First-principles data

SiO2 on a 4H-SiC(11-20) substrate, Si atom (bonded to 1 F at 1.58 Å and 3 C at 1.83 to 1.87 Å; bonded to the added F; 0.7 Å into the 4H-SiC from the interface) at a Si dangling bond (backed by three C) with added F (charge +1; spin moment 1 μB; at the interface) in a stack by r²SCAN ΔSCF on HSE06 geometries (remark: atoms' shifts narrowly missed their lab check; one small model of the interface; the mean of any spin-split line; includes a wider rearrangement of the stack; the frozen core made Si's shifts 12% too large in test molecules) -> Si 2p core-level shift (CLS) referenced to the same atom in the defect-free cell 1.45 eV
OH-terminated α-cristobalite SiO2(101) with 4.9 OH nm⁻² as single silanols, reaction O-SiH(NMe2)2* + NH2 → O-Si(NMe2)2* + NH3 (hydrogen abstraction by a radical; following O-H* + SiH(NMe2)3 → O-SiH(NMe2)2* + HNMe2; the grafted Si is bonded to one O of the surface), lateral cell size 1.63 nm² by HSE06-D3(BJ)//r²SCAN+rVV10 with a ωB97M-V cluster correction (remark: not checked against measurements; no other adsorption site was searched) -> pre-reaction adsorption energy (negative = energetically favorable) -0.31 eV
NH/a-HfO2 with 6.7 surface OH groups per nm², 0.84 intact molecules per nm² by r²SCAN+rVV10 (remark: not checked against measurements; one small patch, and a learned potential made the glass; a bond of the surface opens) -> E_ad (negative values indicate attraction to the surface) -2.16 eV
reaction Mo((CH3)3CN)2* → Mo((CH3)3CN)* + (CH3)3CN* on Si-terminated Mo3Si(110) by r²SCAN+rVV10//rev-vdW-DF2 (remark: this method puts whole depositions too far uphill) -> Δ_rE for separately adsorbed species 0.23 eV
CH3OH adsorbed on Ru(10-15) by optB88-vdW//rev-vdW-DF2 (remark: the same calculation in rev-vdW-DF2 missed its lab check) -> adsorption energy, with more negative values meaning stronger binding -1.04 eV, ΔE_f (vs. CH4(g), H2O(g), H2(g)) 0.11 eV
gaseous InCl3, name: indium trichloride by binary-encounter-Bethe (BEB) theory on Hartree-Fock orbitals with an ωB97M-V threshold (remark: not checked against measurements) -> maximum total electron-impact ionization cross section 12.6 Å², electron ionization (EI) cross-section peak energy 73 eV
amorphous Al2O3 on the (11-20) surface of ZnO, O atom (bonded to 2 Al at 1.71 to 1.77 Å with an angle of 135°; 3.0 Å into the amorphous Al2O3 from the interface) in a stack by r²SCAN ΔSCF on HSE06 geometries (remark: atoms' shifts narrowly missed their lab check; one small model of the interface; includes this model's interface dipole) -> E_B − ⟨E_B⟩ for O 1s (average taken inside the ZnO) -0.80 eV
non-crystalline SiBCN with 8 atom % H (represented by Si28B24N54C8H10), reaction B-N + NH3 → B-NH2 + H-N of one molecule with one B-N bond, averaged over 3 representative bonds by r²SCAN+rVV10 (remark: barely checked against measurements; the glass is a bond-switching model; this glass's gap and easiest reactions may be those of defects; probably about 0.2 eV too low, to judge by coupled cluster on molecules; at some sites the attacked bond doesn't fully break; at some sites it includes the molecule's move from another atom, where it may react more easily) -> E_a (from the molecule's lowest state next to the bond) 2.30 eV
a-Al2O3 slab with 7.2 surface OH per nm², reaction O-H* + MoOCl4 → O-MoOCl3* + HCl at a full inhibitor layer of bis(dimethylamino)dimethylsilane (bound by SiMe2(NMe2)2 + H* → SiC4H12N* + C2H7N; 1.8 per nm²), 1.11 nm² periodic slab, gas held at 10 Pa by transition-state theory on r²SCAN+rVV10 (remark: not checked against measurements; from a constrained structure, not a true saddle; one patch of a glass that a learned potential made; the products lie above the transition state; the slab has a lower form; with estimated vibrations) -> log10 of the site-normalized net reaction rate in s⁻¹ at 250 °C, with competing channels neglected 4.1, log10 of the site-normalized net reaction rate in s⁻¹ at 400 °C, with competing channels neglected 4.0, log10 of the site-normalized net reaction rate in s⁻¹ at 550 °C, with competing channels neglected 3.7
LuCd2 [P6/mmm], r2SCAN structure by r²SCAN + SOC (remark: the lattice has imaginary phonons at 295 K in one or more functionals) -> ballistic conductance per unit area across the (0001) plane 0.817 ×10¹⁵ S/m², ballistic conductance per unit area across the (10-10) plane 0.583 ×10¹⁵ S/m², ballistic conductance per unit area across the (11-20) plane 0.601 ×10¹⁵ S/m², ballistic conductance per unit area across the (10-11) plane 0.790 ×10¹⁵ S/m²
the gas-phase dissociative ionization e⁻ + AlH(NMe2) → AlH⁺ + NMe2 + 2 e⁻ by r²SCAN-D4//ωB97X-D3(BJ) (remark: not checked against measurements) -> thermochemical onset at 0 K 10.63 eV
gaseous Si(iPr)3⁺, singlet, cation of: triisopropylsilicon by ωB97X-D3(BJ) -> Hirshfeld charge q(Si) 0.54 e, least positive Hirshfeld charge on one isopropyl ligand 0.11 e, most positive Hirshfeld charge on one isopropyl ligand 0.24 e
clean TiN(100), C atom (bonded to 2 C and O, and to Ti of the surface) of intact adsorbed acetylacetone (enol), areal coverage of 0.86 per square nanometer by r²SCAN ΔSCF on r²SCAN+rVV10 geometries (remark: its lab check passed, but had no case like this) -> Fermi-referenced C 1s XPS binding energy calibrated to a single measured peak 285.32 eV
near-interface O vacancy in a-Al2O3/β-Ga2O3(-201), 5.0 Å into the amorphous Al2O3 from interface 1, total charge +1, reaction: H in the O vacancy → the vacancy + H on a nearby anion by HSE06 + transition-state theory with a kT/h prefactor (remark: one path at one site in one model; not checked against measurements) -> log10 of the backward rate constant in s⁻¹, including ZPE correction, at 125 °C 6.6, log10 of the backward rate constant in s⁻¹, including ZPE correction, at 400 °C 9.4
an isolated pair of neutral Kr and Xe atoms, lowest electronic state found, relative to the separate atoms by scalar-relativistic LDA (remark: the same calculation in r2SCAN missed its lab check on noble gases' repulsion below 80 eV) -> interatomic potential at 2.2 Å 6.047 eV, interatomic potential at 2.4 Å 3.234 eV, interatomic potential at 2.6 Å 1.661 eV, interatomic potential at 2.8 Å 0.804 eV, interatomic potential at 3 Å 0.352 eV, interatomic potential at 3.25 Å 0.091 eV
reaction Mo((CH3)3CN)2(CH3)Cl* → Mo((CH3)3CN)2Cl* + CH3* on Mo(110) by r²SCAN+rVV10//rev-vdW-DF2 (remark: this method puts whole depositions too far uphill; a ligand is bound by another atom than usual) -> Δ_rE for separately adsorbed species -0.23 eV
Mg–Cr pair (neutral atoms, isolated), most stable electronic state found, E = 0 for the dissociated atoms by scalar-relativistic LDA (remark: not checked against measurements) -> interatomic potential at 1 Å 62.06 eV, interatomic potential at 1.1 Å 39.88 eV, interatomic potential at 1.2 Å 25.96 eV, interatomic potential at 1.3 Å 17.57 eV, interatomic potential at 1.4 Å 12.20 eV, interatomic potential at 1.5 Å 8.619 eV
CpH adsorbed on Al-terminated γ-TiAl(110) by detailed balance with unit sticking on rev-vdW-DF2 (remark: this method missed its lab check on binding energies) -> log10(k_d/s⁻¹) for desorption at 200 °C 10.5, log10(k_d/s⁻¹) for desorption at 300 °C 11.6, log10(k_d/s⁻¹) for desorption at 400 °C 12.3
gas-phase dissociative ionization e⁻ + SiH3(OtBu) → SiH2(OtBu) + H⁺ + 2 e⁻ by r²SCAN-D4//ωB97X-D3(BJ) (remark: not checked against measurements) -> thermochemical onset at 0 K 17.31 eV
a free-standing (010) film of 6 cation layers cut from polar orthorhombic (Pca21) Hf0.5Zr0.5O2, polar axis c, Hf and Zr in alternate planes, with 1 HF taken up on each face per 27 Å² cell by PBEsol on r²SCAN+rVV10 geometries (remark: not checked against measurements; sensitive to the arrangement of H) -> unsigned vacuum potential jump ΔV_vac between opposite faces 0.00 eV
rutile TiO2, (001) film strained 50% of the way to the lattice of MoO2, space group I-4, the ideal rutile cell's axes a ≤ b by PBEsol on r²SCAN+rVV10 geometries (remark: not checked against measurements) -> mean Born effective charge Z*_aa of Ti 5.57 e, average Z*_bb(Ti) 5.57 e, mean cc component of the Born effective charge tensor of Ti 7.51 e, mean Born effective charge Z*_aa of O -2.79 e, average Z*_bb(O) -2.79 e, mean cc component of the Born effective charge tensor of O -3.75 e
bare monoclinic ZrO2(-111), surface Zr atom (bonded to 6 O, and to N of the adsorbate; 1.3 Å below the adsorbate-free surface's top heavy atom; one of 2 alike) beside reacted SiMe3(NHSiMe3) (split into C3H9Si (on O) and C3H10NSi (on Zr)), coverage 0.75 per nm² by r²SCAN+rVV10 (remark: other products may be lower) -> smallest bond length d(Zr–O) 2.07 Å, largest bonded Zr–O distance 2.26 Å, interatomic distance of the Zr-N bond (substrate to adsorbate) 2.33 Å
zinc blende GaAs [F-43m, No. 216], N-vacancy pair (N(As)–v(Ga)), charge -1, spin 1, about Cs symmetry, nucleus: As with 4 Ga at 2.45 to 2.49 Å, 4.09 Å from the atom with the most spin, mean of 2 alike by DD-PBE0 on HSE06 geometries -> C_Q(⁷⁵As) 12.6 MHz, site spin magnetisation (Voronoi-cell integration) 0.041 electrons
a (111) superlattice of perovskite SrTiO3 and CaTiO3, 1 and 1 cation planes in turn, stress-free, space group Pmn21, pseudocubic axes a ≤ b ≤ c, single domain at 0 K and fixed strain by DFT (PBEsol) (remark: the same calculation in r2SCAN+rVV10 missed its lab check; a very soft mode makes the permittivity uncertain normal to the layers; functionals disagree over twofold along one direction; the cell is polar, so this may be a frozen ferroelectric's response; omits the quantum motion that keeps real SrTiO3 non-polar) -> ⟨ε_s⟩ 670, total (electronic + ionic) out-of-plane dielectric constant 610, a-axis static dielectric constant 1590, static dielectric tensor component ε_bb 212, static dielectric tensor component ε_cc 212
gas-phase dissociative ionization e⁻ + GeH2(NMe2)2 → GeH2(NMe2)⁺ + NMe2 + 2 e⁻ by PBE0-D3(BJ)//ωB97X-D3(BJ) (remark: not checked against measurements) -> thermochemical onset at 0 K 9.32 eV
amorphous Ga-Zn-O with Ga:Zn = 5:1, H atom (neighbours Ga at 1.67 Å (which has 3 O), Ga at 1.88 Å (3 O); nearest O at 2.71 and 2.72 Å) at an O vacancy holding one H (charge 0; as H on metal; the missing O was bonded to 3 Ga; nearest metals Ga at 1.8 Å, Ga at 1.9 Å, Ga at 2.8 Å, Ga at 2.9 Å and Zn at 3.4 Å) by LAK on r²SCAN geometries (remark: a learned potential made the glass; the structure isn't a minimum in HSE06; this form is never the stable one in HSE06) -> integrated s spin density within the atom's PAW sphere 0.019 electrons
gaseous InMe3(C2H4), name: (ethylene)trimethylindium by B2GP-PLYP-D3(BJ)//ωB97X-D3(BJ) (remark: not checked against measurements) -> vertical IE 8.64 eV, adiabatic IP 7.62 eV, AEA 0.31 eV, vertical electron detachment energy of the anion 1.59 eV
Yb-doped, O-deficient tetragonal Hf0.5Zr0.5O2 (P42/nmc) with Yb on 18.8% of cation sites and compensating vacancies on 4.69% of O sites, fully relaxed, single Hf13Zr13Yb6O61 SQS by HSE06 on r²SCAN+rVV10 geometries (remark: not checked against measurements; nearer to cubic than to tetragonal; 4f levels left out) -> calculated bandgap (counting any defect levels) 5.54 eV
diamond cubic Si, C-vacancy pair (C(Si)–v(Si)), lowest-energy state along the hop path by DFT (PBEsol) (remark: a rival form or path lies close; the same calculation in r2SCAN missed its lab check) -> Ω_rel at q = 0 -34.0 Å³
V [Im-3m, No. 229], C interstitial defect, in equilibrium with CH4 and H2 at 1 bar each, compound phases excluded by r2SCAN meta-GGA (remark: this method missed its lab check on heats of solution; run without spin, though r2SCAN would give the crystal moments; beyond the dilute limit, so only a formal value) -> log10 of the carbon solubility (atoms per host atom) at 100 °C 9.6, log10 of the carbon solubility (atoms per host atom) at 400 °C 7.8, log10 of the carbon solubility (atoms per host atom) at 800 °C 7.2
gas-phase ion-pair formation e⁻ + GeH2(OMe) → GeH2⁻ + OCH3⁺ (rearranged) + e⁻ by CCSD(T)//ωB97X-D3(BJ) (remark: not checked against measurements) -> thermochemical onset at 0 K 8.74 eV
Ti on W's site beside O on Se's site in free-standing monolayer 2H-WSe2 by dielectric-dependent range-separated hybrid r²SCAN (remark: such values missed their lab check) -> (0/-) level relative to the valence band maximum 0.99 eV, (0/-) level's depth below the conduction band minimum 1.58 eV, defect level ε(0/-1) with respect to the vacuum level -4.77 eV, (-/2-) level relative to the valence band maximum 2.01 eV, (-/2-) level's depth below the conduction band minimum 0.57 eV, defect level ε(-1/-2) with respect to the vacuum level -3.76 eV